1. InGaZnO4 in a low-density amorphous state at 5.24 g/cm³, O atom (bonded to 2 In and 1 Ga; 3.62 Å from the defect) at interstitial H (charge -1; as a hydroxyl; nearest metals Ga at 2.5 Å, In at 2.6 Å, Zn at 2.8 Å, In at 3.0 Å and In at 3.1 Å): LAK on r²SCAN geometries (remark: such values missed their lab check; a learned potential made the glass; metals trap two of the electrons, and in HSE06 such forms are almost never as stable as charge +1) ¹⁷O quadrupole coupling constant (C_Q) 3.99 MHz
2. amorphous indium zinc oxide with an atomic In:Zn ratio of 1:1, O atom (bonded to 2 In and 2 Zn at 2.02 to 2.34 Å), defect-free, melt-quenched sample 3: r2SCAN (remark: such values missed their lab check; a learned potential made the glass) ¹⁷O quadrupole coupling constant (C_Q) -2.65 MHz, EFG asymmetry parameter η 0.85